First-principles data

When MoCo3 (R-3m) (on the lattice of TaCo3) is calculated with PBEsol+DMFT, the largest persistent d-electron local moment in the paramagnet is 0.307 μB, the largest equal-time local magnetic moment of any d shell is 1.783 μB and the quasiparticle mass enhancement is 1.585.